compound & system & theory & remark & mean Bader charge of surface H$_2$O species with no bonded cation neighbors [e] & average M–H$_2$O bond length for surface H$_2$O coordinated to 1 cation [Å] & average Bader charge per surface H$_2$O with 1 cation neighbor [e] \\
\hline
unsupported ($\bar{1}$01) nanosheet comprising 8 cationic layers of m-Hf$_{0.5}$Zr$_{0.5}$O$_2$ (P21/c) & alternating Hf and Zr planes, 5 H$_2$O adsorbed per 35 Å² cell on each surface & r2SCAN+rVV10 & not checked against measurements & -0.01 & 2.30 & -0.01 \\